transition-state theory with Eckart tunneling on r2SCAN-D4//ωB97X-D3(BJ) gives the gas-phase ligand exchange Ru(EtCp)(dmpd) + Al(CH3)3 → Ru(EtCp)(CH3) + Al(dmpd)(CH3)2 (dmpd: 2,4-dimethylpentadienyl) (remark: not checked against measurements; in ωB97M-V at 300 °C it's limited by the products' separation, so only an upper bound) a log10(k_∞/cm³ molecule⁻¹ s⁻¹) at 100 °C of -45.1, a log10(k_∞/cm³ molecule⁻¹ s⁻¹) at 200 °C of -37.0, a log10(k_∞/cm³ molecule⁻¹ s⁻¹) at 300 °C of -31.7 and a log10(k_∞/cm³ molecule⁻¹ s⁻¹) at 400 °C of -28.0.

transition-state theory with Eckart tunneling on CCSD(T)//ωB97X-D3(BJ) predicts that the ligand-exchange pathway from SiH2Cl2 + SiH2I2 to SiHCl2I + SiH3I in the gas phase (remark: not checked against measurements; its basis overbinds saddles with such heavy atoms, so the barrier is probably too low) has a log10(k_∞/cm³ molecule⁻¹ s⁻¹) at 100 °C of -40.3, a log10(k_∞/cm³ molecule⁻¹ s⁻¹) at 200 °C of -34.9, a log10(k_∞/cm³ molecule⁻¹ s⁻¹) at 300 °C of -31.3 and a log10(k_∞/cm³ molecule⁻¹ s⁻¹) at 400 °C of -28.8.

transition-state theory with Eckart tunneling on PBE0-D3(BJ)//ωB97X-D3(BJ) gives the gas-phase addition WOF4 + SiH4 → W(SiH3)(OH)F4 (remark: not checked against measurements; may be far slower at low pressure) a log10(k_∞/cm³ molecule⁻¹ s⁻¹) at 100 °C of -39.5, a log10(k_∞/cm³ molecule⁻¹ s⁻¹) at 200 °C of -34.0, a log10(k_∞/cm³ molecule⁻¹ s⁻¹) at 300 °C of -30.3 and a log10(k_∞/cm³ molecule⁻¹ s⁻¹) at 400 °C of -27.6.

transition-state theory with Eckart tunneling on PW6B95-D3(BJ)//ωB97X-D3(BJ) predicts that the gas-phase reaction RuCp2 + Si(CH3)(OSiH3)3 → Ru(CH3)Cp + Si(OSiH3)3(cyclo[CHCHCHCHCH]) (second reactant: a molecular model of a methyl; surface modeled: a low-k organosilicate) (remark: not checked against measurements; another of the model's groups binds in the highest saddle, which may lie too low; part of the path wasn't followed, so the barrier may be higher) has a log10(k_∞/cm³ molecule⁻¹ s⁻¹) at 100 °C of -63.1, a log10(k_∞/cm³ molecule⁻¹ s⁻¹) at 200 °C of -53.2, a log10(k_∞/cm³ molecule⁻¹ s⁻¹) at 300 °C of -46.7 and a log10(k_∞/cm³ molecule⁻¹ s⁻¹) at 400 °C of -42.0.

transition-state theory with Eckart tunneling on r2SCAN-D4//ωB97X-D3(BJ) gives the protolytic elimination of HCl from HfCl4 + HI to form HfCl3I in the gas phase (remark: the same calculation in ωB97M-V missed its lab check on rates) a log10(k_∞/cm³ molecule⁻¹ s⁻¹) at 100 °C of -16.4, a log10(k_∞/cm³ molecule⁻¹ s⁻¹) at 200 °C of -15.6, a log10(k_∞/cm³ molecule⁻¹ s⁻¹) at 300 °C of -15.0 and a log10(k_∞/cm³ molecule⁻¹ s⁻¹) at 400 °C of -14.6.

transition-state theory with Eckart tunneling on r2SCAN-D4//ωB97X-D3(BJ) gives the gas-phase ligand exchange Ti(N(CH3)2)4 + BH3 → TiH(N(CH3)2)3 + BH2N(CH3)2 (remark: not checked against measurements; in ωB97M-V at 300 °C it's limited by collisions, so only an upper bound; overstated, as the saddle lies below the reactants) a log10(k_∞/cm³ molecule⁻¹ s⁻¹) at 100 °C of -9.2, a log10(k_∞/cm³ molecule⁻¹ s⁻¹) at 200 °C of -9.2, a log10(k_∞/cm³ molecule⁻¹ s⁻¹) at 300 °C of -9.1 and a log10(k_∞/cm³ molecule⁻¹ s⁻¹) at 400 °C of -9.1.

transition-state theory with Eckart tunneling on PW6B95-D3(BJ)//ωB97X-D3(BJ) predicts that the gas-phase abstraction Ir(EtCp)(chd) + H → Ir(cyclo[C(CH2CH2)CHCHCHCH])(chd) + H2 (chd: 1,3-cyclohexadiene) (remark: not checked against measurements) has a log10(k_∞/cm³ molecule⁻¹ s⁻¹) at 100 °C of -15.2, a log10(k_∞/cm³ molecule⁻¹ s⁻¹) at 200 °C of -14.4, a log10(k_∞/cm³ molecule⁻¹ s⁻¹) at 300 °C of -13.7 and a log10(k_∞/cm³ molecule⁻¹ s⁻¹) at 400 °C of -13.3.

transition-state theory with Eckart tunneling on r2SCAN-D4//ωB97X-D3(BJ) gives the gas-phase reaction SiCl3(CH2CH2CH3) + SiH(OSiH3)3 → SiHCl2(CH2CH2CH3) + SiCl(OSiH3)3 (second reactant: a molecular model of a hydride; surface modeled: silica) (remark: not checked against measurements) a log10(k_∞/cm³ molecule⁻¹ s⁻¹) at 100 °C of -39.6, a log10(k_∞/cm³ molecule⁻¹ s⁻¹) at 200 °C of -34.7, a log10(k_∞/cm³ molecule⁻¹ s⁻¹) at 300 °C of -31.5 and a log10(k_∞/cm³ molecule⁻¹ s⁻¹) at 400 °C of -29.2.